1. NiTaAs$_{2}$ (Pnma, #62): r2SCAN states at Fermi level with spin-orbit coupling 0.32 per eV per atom
2. Ag$_{3}$Sb (Pmmn, #59): r2SCAN states at Fermi level with spin-orbit coupling 0.20 per eV per atom
3. Hf$_{2}$YP$_{3}$ (Immm, #71): r2SCAN states at Fermi level with spin-orbit coupling 0.32 per eV per atom, cohesive energy with spin-orbit coupling 5.90 eV/atom
4. Pt9Ga2Sn (P4/mmm): r2SCAN states at Fermi level with spin-orbit coupling 0.42 per eV per atom
5. BiAuNi (F$\bar{4}$3m, #216): r2SCAN states at Fermi level with spin-orbit coupling 0.47 per eV per atom
6. Pt$_{3}$Mg$_{5}$ (I4/mcm, #140): r2SCAN states at Fermi level with spin-orbit coupling 0.32 per eV per atom, cohesive energy with spin-orbit coupling 3.71 eV/atom
7. Bi$_{3}$Pd$_{4}$SrBa$_{2}$ (P$\bar{4}$m2, #115): r2SCAN+rVV10 states at Fermi level with spin-orbit coupling 0.48 per eV per atom
8. CuMnHf$_{4}$P$_{2}$ (Pm, #6): r2SCAN states at Fermi level with spin-orbit coupling 0.40 per eV per atom, cohesive energy with spin-orbit coupling 5.55 eV/atom
9. PtNi$_{2}$V (I$\bar{4}$m2, #119): r2SCAN states at Fermi level with spin-orbit coupling 0.72 per eV per atom, cohesive energy with spin-orbit coupling 5.11 eV/atom
10. TaTi$_{3}$N (C2/m, #12): r2SCAN states at Fermi level with spin-orbit coupling 0.64 per eV per atom, cohesive energy with spin-orbit coupling 6.05 eV/atom
11. SnMg$_{4}$Sr$_{2}$Ge$_{3}$ (P$\bar{4}$m2, #115): r2SCAN states at Fermi level with spin-orbit coupling 0.17 per eV per atom
12. In$_{2}$CuPt$_{9}$ (P4/mmm, #123): r2SCAN states at Fermi level with spin-orbit coupling 1.00 per eV per atom